First-principles data

Compound & Case & Theory & Remark & Result \\
\hline
bare W(110) slab & reaction C2H3O2* + H2O → AcOH + OH* at a full inhibitor layer of acetic acid (bound by AcOH → C2H3O2* + ½ H2; 7.4 per nm²), 1.48 nm² surface unit cell, gas-phase pressure of 10 Pa & transition-state theory on rev-vdW-DF2//r2SCAN+rVV10 & r2SCAN+rVV10 missed its lab check on layers' densities and losses; a higher saddle may lie on the way; an unconfirmed saddle; an upper limit; the loss may only thin the layer & log10 of the net rate per site in s⁻¹ at 150 °C, ignoring competing reactions -26.2; log10 of the net rate per site in s⁻¹ at 250 °C, ignoring competing reactions -21.2; log10 of the net rate per site in s⁻¹ at 350 °C, ignoring competing reactions -17.8; log10 of the net rate per site in s⁻¹ at 450 °C, ignoring competing reactions -15.3 \\
wurtzite CoO(0001) with 5.7 bridging OH per nm² (a model of cobalt's native oxide) & reaction [C6H6N]* + MoCl5 → Cl* + [C6H6N]MoCl4 at a full inhibitor layer of aniline (bound by aniline + OH* → C6H6N* + H2O; 3.6 per nm²), less one molecule per cell,, 1.40 nm² cell, gas at 10 Pa & transition-state theory on optB88-vdW//r2SCAN+rVV10 & not checked against measurements; from a constrained structure, not a true saddle; its electronic state is in doubt; other bonds change too; the reference layer relaxed to a lower form; this method nearly closes the oxide's gap; with estimated vibrations & log10 of the net rate per site in s⁻¹ at 400 °C, ignoring competing reactions 4.0; log10 of the net rate per site in s⁻¹ at 550 °C, ignoring competing reactions 4.0 \\
F-terminated TiN(111) (a full F monolayer on the sites of the next N layer) & reaction F* + SiMe3(NMe2) → NMe2* + SiMe3F (SiMe3(NMe2) = (dimethylamino)trimethylsilane), 0.93 nm² surface unit cell, gas-phase pressure of 10 Pa & transition-state theory on r2SCAN+rVV10 & this method missed its lab check on sticking probabilities; a higher saddle may lie on the way; a structure isn't fully relaxed & log10 of the net rate per site in s⁻¹ at 150 °C, ignoring competing reactions -32.4; log10 of the net rate per site in s⁻¹ at 250 °C, ignoring competing reactions -27.0; log10 of the net rate per site in s⁻¹ at 350 °C, ignoring competing reactions -23.2; log10 of the net rate per site in s⁻¹ at 450 °C, ignoring competing reactions -20.5 \\
amorphous HfO₂ film surface with an areal OH density of 6.7/nm² & reaction O-H* + Ru(C6H6)(chd) → O-Ru(chd)(C6H6·H)* (Ru(C6H6)(chd) = (benzene)(1,3-cyclohexadiene)ruthenium), 1.19 nm² surface unit cell, gas-phase pressure of 10 Pa & transition-state theory on rev-vdW-DF2//r2SCAN+rVV10 & this method missed its lab check on sticking probabilities; a lower path may exist; one patch of a glass that a learned potential made; the product can fall back, so it assumes a further step that takes 1 s; with estimated vibrations & log10 of the net rate per site in s⁻¹ at 150 °C, ignoring competing reactions -15.6; log10 of the net rate per site in s⁻¹ at 250 °C, ignoring competing reactions -15.5; log10 of the net rate per site in s⁻¹ at 350 °C, ignoring competing reactions -15.4; log10 of the net rate per site in s⁻¹ at 450 °C, ignoring competing reactions -15.3 \\
bare Cu(111) slab & reaction HfCp(NMe2)3 → C11H22HfN3* + H* (by C-H scission; HfCp(NMe2)3 = (cyclopentadienyl)tris(dimethylamido)hafnium) at a full inhibitor layer of 2,2,6,6-tetramethyl-3,5-heptanedione (enol) (bound by Hthd → C11H19O2* + ½ H2; 1.3 per nm²), 1.48 nm² surface unit cell, gas-phase pressure of 10 Pa & transition-state theory on rev-vdW-DF2//r2SCAN+rVV10 & not checked against measurements; a product has no bond to the surface, and might desorb; assumes that the H is carried off; the inhibitors move aside, over an unknown barrier; with estimated vibrations & log10 of the net rate per site in s⁻¹ at 150 °C, ignoring competing reactions -5.3; log10 of the net rate per site in s⁻¹ at 250 °C, ignoring competing reactions -4.8; log10 of the net rate per site in s⁻¹ at 350 °C, ignoring competing reactions -4.5 \\
amorphous SiO2 with 4.1 OH per nm² & reaction [C2F3O2]* + MoCl5 → Cl* + [C2F3O2]MoCl4 at a full inhibitor layer of CF3COOH (bound by CF3COOH + OH* → C2O2F3* + H2O; 3.4 per nm²), less one molecule per cell,, 1.45 nm² cell, gas at 10 Pa & transition-state theory on HSE06-D3(BJ)//r2SCAN+rVV10 & not checked against measurements; one patch of a glass that a learned potential made; the slab has a lower form; with estimated vibrations & log10 of the net rate per site in s⁻¹ at 250 °C, ignoring competing reactions -14.4; log10 of the net rate per site in s⁻¹ at 400 °C, ignoring competing reactions -11.4; log10 of the net rate per site in s⁻¹ at 550 °C, ignoring competing reactions -9.5 \\
a-Si₃N₄ surface bearing 4.3 NH₂ groups and 4.3 NH groups per nm² & reaction N-H* + Ru(cymene)(chd) → N-Ru(cymene)(chd·H)* (Ru(cymene)(chd) = (1,3-cyclohexadiene)(p-cymene)ruthenium) at a full inhibitor layer of acetylacetone (enol) (bound by Hacac + NH2* → C5H7O2* + NH3; 3.4 per nm²), less one molecule per cell,, 1.16 nm² surface unit cell, gas-phase pressure of 10 Pa & transition-state theory on HSE06-D3(BJ)//r2SCAN+rVV10 & not checked against measurements; a by-product's leaving isn't counted; a higher saddle may lie on the way; a spectator ligand has slipped on or left its metal; crowded by its periodic images; from a constrained structure, not a true saddle; its edge-sharing tetrahedra may be unusually reactive; one patch of a glass that a learned potential made; other bonds change too; the slab has a lower form; with estimated vibrations & log10 of the net rate per site in s⁻¹ at 150 °C, ignoring competing reactions -49.5; log10 of the net rate per site in s⁻¹ at 250 °C, ignoring competing reactions -40.2; log10 of the net rate per site in s⁻¹ at 350 °C, ignoring competing reactions -33.8 \\
amorphous Al2O3 with 7.2 OH per nm² & reaction O-H* + HfCl4 → O-HfCl3* + HCl at a full inhibitor layer of bis(dimethylamino)dimethylsilane (bound by SiMe2(NMe2)2 + H* → SiC4H12N* + C2H7N; 1.8 per nm²), less one molecule per cell,, 1.11 nm² cell, gas at 10 Pa & transition-state theory on r2SCAN+rVV10 & not checked against measurements; one patch of a glass that a learned potential made; the slab has a lower form; with estimated vibrations & log10 of the net rate per site in s⁻¹ at 150 °C, ignoring competing reactions 1.2; log10 of the net rate per site in s⁻¹ at 250 °C, ignoring competing reactions 3.4; log10 of the net rate per site in s⁻¹ at 350 °C, ignoring competing reactions 4.0 \\
bare Ru(0001) slab & reaction Hf(NMe2)4 → C8H23HfN4* + H* (by C-H scission; Hf(NMe2)4 = tetrakis(dimethylamido)hafnium) at a full inhibitor layer of diethyl sulfide (bound by Et2S → C2H5S* + C2H5*; 2.5 per nm²), 1.57 nm² surface unit cell, gas-phase pressure of 10 Pa & transition-state theory on r2SCAN+rVV10 & not checked against measurements; assumes that the H is carried off; the inhibitors move aside, over an unknown barrier; with estimated vibrations & log10 of the net rate per site in s⁻¹ at 150 °C, ignoring competing reactions -7.8; log10 of the net rate per site in s⁻¹ at 250 °C, ignoring competing reactions -7.6; log10 of the net rate per site in s⁻¹ at 350 °C, ignoring competing reactions -7.4 \\
bare Mo(110) slab & reaction MoO2Br2 → MoO2Br* + Br* at a full inhibitor layer of (dimethylamino)trimethylsilane (bound by SiMe3(NMe2) → SiC5H14N* + ½ H2; 2.0 per nm²), 1.54 nm² surface unit cell, gas-phase pressure of 10 Pa & transition-state theory on r2SCAN+rVV10 & not checked against measurements; other bonds change too; the inhibitors move aside, over an unknown barrier; the product can fall back, so it assumes a further step that takes 1 s; with estimated vibrations & log10 of the net rate per site in s⁻¹ at 250 °C, ignoring competing reactions 1.2; log10 of the net rate per site in s⁻¹ at 400 °C, ignoring competing reactions 0.9; log10 of the net rate per site in s⁻¹ at 550 °C, ignoring competing reactions 0.8 \\
amorphous Si₂N₂O functionalized with NH₂ at 1.7/nm², OH at 3.4/nm² and NH at 3.4/nm² & reaction N-H* + PH2(tBu) → N-PH2* + isobutane (PH2(tBu) = (tert-butyl)phosphine), 1.18 nm² surface unit cell, gas-phase pressure of 10 Pa & transition-state theory on rev-vdW-DF2//r2SCAN+rVV10 & this method missed its lab check on sticking probabilities; its edge-sharing tetrahedra may be unusually reactive; one patch of a glass that a learned potential made; the slab has a lower form; with estimated vibrations & log10 of the net rate per site in s⁻¹ at 150 °C, ignoring competing reactions -31.3; log10 of the net rate per site in s⁻¹ at 250 °C, ignoring competing reactions -25.4; log10 of the net rate per site in s⁻¹ at 350 °C, ignoring competing reactions -21.4; log10 of the net rate per site in s⁻¹ at 450 °C, ignoring competing reactions -18.5 \\